Formula; Space group; Case; Theory; Remark; ω_max(Γ) [cm⁻¹]
orthorhombic RbIn3I4; Cmmm; -; AM05; without LO-TO splitting; 83
Zr4TiC2Se; P-6m2; -; MACE-MPA-0 (machine-learned potential); without LO-TO splitting; 463
hexagonal NiSn8; P-62m; -; GGA-PBEsol; without LO-TO splitting; 173
rocksalt yttrium nitride; -; biaxial ε∥ = +1.6%, (110) plane; r²SCAN; without LO-TO splitting; 203
rhombohedral arsenic trichloride; R-3; at p = 4 GPa; HSE06+D3; without LO-TO splitting; 406
monoclinic C6H5N3OS; P2_1; -; rVV10; without LO-TO splitting; 3128
tetragonal SrRhIrGe2; I-4m2; -; vdW-DF-cx; without LO-TO splitting; 265
trigonal Zr2SnSe6; P-31m; -; rev-vdW-DF2; without LO-TO splitting; 238
Sc3Zn2In; P4/mmm; -; GGA-PBEsol; without LO-TO splitting; 220
monoclinic BaO4; C2/c; -; SevenNet-l3i5 (machine-learned potential); "doubtful: it relaxed to a cell whose proportions differ from the given one's by over 8%; without LO-TO splitting"; 1156
hexagonal TaZrSe2; P6_3/mmc; -; HSE; without LO-TO splitting; 297
orthorhombic Sr2AuHg3; Imm2; -; MACE-MPA-0 (machine-learned potential); without LO-TO splitting; 116
TlTe2; C2/m; -; PET-OMAD-S (machine-learned potential); without LO-TO splitting; 154
rhombohedral K5HBr4; R-3m; -; PET-MAD-S 1.6 (machine-learned potential); without LO-TO splitting; 592
orthorhombic Pd3Cd4; Immm; -; MACE-MPA-0 (machine-learned potential); without LO-TO splitting; 154
Ir4Sb4TeS3; R3; -; MACE-MPA-0+D3(BJ) (machine-learned potential); without LO-TO splitting; 321
trigonal Co7RhNi2; P3m1; -; SevenNet-l3i5 (machine-learned potential); without LO-TO splitting; 313
trigonal Ag4In3Sn2Sb; P3m1; -; SevenNet-l3i5 (machine-learned potential); without LO-TO splitting; 141
rhombohedral Co2CuAl4; R-3m; -; MACE-MPA-0 (machine-learned potential); without LO-TO splitting; 336
YCo2As2; I4/mmm; -; r²SCAN; without LO-TO splitting; 292
Nb4FeIr3; I4/mmm; -; GGA-PBEsol; without LO-TO splitting; 259
tetragonal VCo2PdN; P4/mmm; -; PET-OMat-S (machine-learned potential); without LO-TO splitting; 538
tetragonal BeHgSi2As4; I-4; -; MACE-MPA-0 (machine-learned potential); without LO-TO splitting; 450
GdNiGa4Ge2; R-3m; -; MACE-MPA-0 (machine-learned potential); without LO-TO splitting; 215